According to r2SCAN50, K2MnGeF6 in No. 148 (spins up-up-down) has a magnetization M of 0.17 μB per atom.
At the r2SCAN level, InGaSTe in Ima2 (at 4.5 GPa) (remark: doubtful) shows a shortest Ga–X distance (X in the first shell) of 3.125 angstrom.
At the LDA level, NaCd2InS4 in Cm shows a cell volume per atom of 24.7 Å^3/atom.
At the HSE06 level, CsB3S5 in No. 1 (+3% uniaxial strain along [100]) shows a calculated minimum direct band gap of 3.648 eV, a ΔE vs. the undeformed cell of 3.763 meV/atom and a stress along the uniaxial loading direction (positive for tension) of 1.586 GPa.
According to r2SCAN, Bi3SbV4O16 in No. 3 (-0.8% biaxial strain in the (100) plane) has a cell volume per atom of 13.2 Å^3/atom.
According to LDA, ReFe2Si in Fm-3m has a magnetization M of 0.62 μB per atom.
At the PET-OMat-S (machine-learned potential) level, PdAlSn in No. 160 shows a softest optical mode frequency at q = 0 (negative if unstable) of 75.84 1/cm.
At the CHGNet 0.3.0+D3(BJ) (machine-learned potential) level, C6H4ClNO in No. 4 (remark: doubtful: it relaxed to a cell whose proportions differ from the given one's by over 8%) shows a cell volume per atom of 10.9 Å^3/atom.
According to LDA, Sn2CuO3 in No. 59 (remark: doubtful: it includes the strain energy of another functional's geometry) has an E_f of -1.18 eV per atom.
At the PBEsol+SOC level, RePtSe2Te2 in No. 164 (remark: doubtful: the run may have ended in a false, metastable or unconverged electronic or spin state) shows a density of states within about 0.2 eV of the Fermi energy of 0.640 states/eV per atom, a maximum site-projected spin moment of 0.519 Bohr magnetons and a magnitude of the largest atomic orbital magnetic moment of 0.100 Bohr magnetons.
According to PET-OMat-S (machine-learned potential), ReMoP2 in P63/mmc has a cell volume per atom of 14.4 Å^3/atom.
According to HSE06+D3, C2H6Hg in No. 14 has a calculated band gap of 5.34 eV.